Within DFT (r2SCAN), Ba2AgGa2 (space group C2/m) is found to have a plasma frequency of 1.79 eV, a rms Fermi velocity of 2.63 ×10⁵ m/s, a resistivity times mean free path of 44.0 ×10⁻¹⁶ Ω m², a lowest plasma frequency of 1.29 eV, a highest plasma frequency of 2.09 eV and a resistivity times mean free path along best axis of 33.4 ×10⁻¹⁶ Ω m². MgAg3 (space group I4/mmm) was studied in DFT (r2SCAN), where its interband ε2 (3 eV) equals 7.0 and its interband ε2 (5 eV) equals 3.5.